{"formula": "PaPuP2", "sg": "R-3m", "xc": "DFT-r2SCAN", "CIELAB lightness L*": 67, "redness (a*)": 10, "CIE 1976 b* coordinate": -1, "chroma C*": 10}
{"formula": "Ti2GeN", "sg": "P6_3/mmc", "xc": "DFT-r2SCAN", "CIELAB lightness L*": 78, "redness (a*)": -3, "CIE 1976 b* coordinate": 4, "chroma C*": 5}
{"formula": "Mg3Pd2Sn", "sg": "P4/mmm", "xc": "DFT-r2SCAN", "CIELAB lightness L*": 91, "redness (a*)": -2, "CIE 1976 b* coordinate": 7, "chroma C*": 8}
{"formula": "TaCuAu4", "sg": "P4/mmm", "xc": "DFT-r2SCAN", "CIELAB lightness L*": 83, "redness (a*)": 3, "CIE 1976 b* coordinate": 13, "chroma C*": 13}
{"formula": "CaCuSn4", "sg": "Cmcm", "xc": "DFT-r2SCAN", "CIELAB lightness L*": 88, "redness (a*)": -2, "CIE 1976 b* coordinate": 4, "chroma C*": 4}
{"formula": "PdSc6S4", "sg": "Cmcm", "xc": "DFT-r2SCAN", "CIELAB lightness L*": 75, "redness (a*)": 2, "CIE 1976 b* coordinate": 20, "chroma C*": 20}
{"formula": "CaAuZn11", "sg": "C2/m", "xc": "DFT-r2SCAN", "CIELAB lightness L*": 88, "redness (a*)": 0.00, "CIE 1976 b* coordinate": 0.00, "chroma C*": 0.00}
{"formula": "ScMgIr", "sg": "I4mm", "xc": "DFT-r2SCAN", "CIELAB lightness L*": 73, "redness (a*)": 3, "CIE 1976 b* coordinate": 1, "chroma C*": 3}